DFT results

When an adlayer of vtms on Al/Cu-terminated θ-CuAl2(101) (1.41 nm² cell, vtms: vinyltrimethylsilane, SiC5H12) is calculated with r2SCAN+rVV10//rev-vdW-DF2 (remark: not checked against measurements; a forced packing, past saturation), the average adsorption energy per adsorbate at a coverage of 3.6 nm⁻² (negative if bound) is -0.65 eV.
When AlCl adlayer on Al-terminated Ni2Al3(10-11) (1.21 nm² of surface per periodic cell) is calculated with r2SCAN+rVV10//rev-vdW-DF2 (remark: not checked against measurements; lies above a mixture of thinner and denser layers in rev-vdW-DF2), the average adsorption energy per adsorbate at a coverage of 4.1 nm⁻² (negative if bound) is -2.50 eV.